Computed values

The (11-20) surface of Li2SnN2 [P-3m1] (6.5 Å film) was studied in PBEsol, where its IP equals 4.4 eV. Within HSE06, the (001) rock-salt tin telluride surface [Fm-3m] (6.3 Å film) is found to have a calculated minimum direct energy gap of 0.766 eV. In the lab, bulk SnTe (rock-salt, Fm-3m) shows a band gap of 0.3 eV (0 K, direct). Within PBE+D3(BJ), BiSb3Se4Te2 [Pm] is found to have a mean layer spacing of 9.585 Å. the (100) Ge2NiTi surface [Pmn2_1] (9.7 Å film) was studied in PBEsol, where its mean density of states in a window of roughly ±0.2 eV centred on E_F equals 0.554 states/eV per atom. Within PBE, the (110) surface of ZrTiN2 [P4/mmm] (6.6 Å film) is found to have a mean density of states in a window of roughly ±0.2 eV centred on E_F of 0.437 states/eV per atom. MgO6Ti2Zn [R3] was studied in rigid-ion Morse (force field), where its mean atomic volume equals 10 Å3/atom. Within PBEsol, the neutral point defect V_Li in FeLiP [P4/nmm] (24-atom cell, from the pure elements) is found to have a formation energy E_f of 1.7 eV. Within PBE+D3(BJ), an isolated sheet of β-gallium(II) sulfide [P6_3/mmc] (2 layers) is found to have a cleavage energy E_cl of 0.3 J m-2. Within PBEsol, an isolated sheet of SSe3SnV is found to have an average distance from each atom to its closest neighbor of 2.444 Å, a thickness between the outermost atoms of 3.085 Å, a lattice parameter a of 3.446 Å, a b-axis length of 6.535 Å, an average distance between Se and its 3 nearest neighbours of 2.601 Å and an average distance between S and its 3 nearest neighbours of 2.487 Å. Within SevenNet-l3i5 (machine-learned potential), the point defect N_O (next to 3 Mg and 1 Zn) in MgO3Zn2 [P3m1] (1 in 12) is found to have a substitutional energy of 5.2 eV. Within PW91, an isolated sheet of Ga6SSe3Te2 (remark: doubtful: it includes the strain energy of another functional's geometry) is found to have an E_form of -0.5 eV per atom. Within PBEsol, the neutral point defect W_Ta in N3TaTiW [P3] (36-atom cell) is found to have a mean density of states in a window of roughly ±0.4 eV centred on E_F of 0.193 states/eV per atom. Within rev-vdW-DF2, Ba2LaO6Sb [C2/m] (remark: doubtful: it includes the strain energy of another functional's geometry) is found to have an E_form of -2.8 eV per atom. Within PBE, the neutral point defect Ge_Si (site 2 of 2) in Ge7Si4Sn3 [I-4m2] (28-atom cell) is found to have an average nearest-neighbor outward relaxation at the defect site of 0.048 Å and a largest atomic shift in the host crystal of 0.052 Å. Within LDA, the (11-20) surface of wurtzite BP [P63mc] (9.5 Å film) is found to have a surface energy of 2.0 J m-2. Within r2SCAN, the point defect Li_Cu in As2Cu2Sr [I4/mmm] (1 in 10) is found to have a substitutional energy of -1.0 eV. A slab model of the (110) surface of CoNiSi2 (about 9 Å thick ({110} on the underlying tetragonal axes), with Au for the outermost Co) was studied in PBE, where its average distance from each atom to its closest neighbor equals 2.325 Å, its thickness between the outermost atoms equals 8.006 Å and its nearest-neighbour distance from a substitution site to the rest of the slab equals 2.394 Å. A slab model of the (0001) surface of bismuth (about 8 Å thick) was studied in r2SCAN (remark: doubtful), where its WF equals 4.2 eV. the (11-20) rhombohedral CuLaO3 surface (11.0 Å film) was studied in r2SCAN (remark: doubtful: the cells may differ in a second way, such as a distortion that only some of them made, so their differences needn't come from the stated change), where its mean density of states in a window of roughly ±0.2 eV centred on E_F equals 0.310 states/eV per atom. NbO4Ti [Cm] was studied in PW91 (remark: doubtful), where its mean density of states in a window of roughly ±0.4 eV centred on E_F equals 0.394 states/eV per atom. The point defect N_O in zinc oxide (1 in 18) was studied in PBEsol+D3, where its total spin magnetic moment of the cell equals 0.999 μ_B and its highest spin magnetic moment among all atomic sites equals 0.389 μ_B. the (110) CoFe2Ni surface [P4/mmm] (4.1 Å film) was studied in PBEsol, where its surface energy equals 2.2 J m-2. Within PBEsol, zinc-blende tin carbide is found to have a lattice parameter a of 5.034 Å, a crystallographic density D_x of 6.806 g cm⁻³, an average distance from each atom to its closest neighbor of 2.180 Å and an average distance between Sn and its 4 nearest neighbours of 2.180 Å. the (111) thallium surface [Im-3m] (16.1 Å film) was studied in PBEsol (remark: doubtful: it includes the strain energy of another functional's geometry), where its surface energy equals 0.3 J m-2. As measured, Tl (phase not stated) has a mean surface energy of 0.56 J/m² (553 K).